Computed values

With DFT (r2SCAN), we obtain for Ta2NbVO10 [Pm] (remark: doubtful) a density of 6.677 g/cm³, a mean distance to the nearest neighbour of 1.883 Å, a lattice constant a of 6.188 Å and a mean distance from V to its 6 nearest neighbours of 1.902 Å. Calculations on the (010) surface of Li3AlGa2S3Se3 [Cm] (16.5 Å film) with DFT (r2SCAN) yield a mean distance to the nearest neighbour of 2.410 Å, a distance between the film's outermost nuclei of 15.31 Å and a shortest distance between two atoms of 2.273 Å. Calculations on a substitutional N impurity at the O site in rhombohedral AlInO3 [#148] (site fraction 1/24) with DFT (r2SCAN) yield a net spin moment of the cell of 0.999 μB and a largest spin moment on one atom of 0.554 μB. With AM05, we obtain for CuGaSSe [I212121] a computed widest gap near the Fermi level of 0.289 eV and a computed gap between filled and empty levels of 0.289 eV. In the lab, CuGaSSe (I-42d) shows an optical gap of 1.92 eV (temperature not clearly stated, probably 77 K, absorption). With DFT (PBEsol), we obtain for the orthorhombic Al5P4As (100) surface [#44] (3.9 Å slab) a surface energy of 0.78 J/m2. Calculations on Sb substituting for Si (next to 3 C) in GeSi5C5Sn [Cm] (1 in 15) with DFT (PBEsol) yield a lattice constant a of 5.705 Å, a lattice constant b of 10.05 Å, a lattice constant c of 5.758 Å, a mean distance from the doped site to its 3 nearest neighbours of 2.110 Å and a change in volume per atom of 2.227 %. Calculations on a neutral Zr-on-Mo antisite defect in hexagonal MoZrN2 [#187] (36 atoms per supercell) with DFT (LDA) yield a density of states within about 0.4 eV of the Fermi level of 0.249 states/eV per atom. With DFT (PBEsol), we obtain for orthorhombic NbRuO4 [#65] a volume of 11.0 Å³/atom.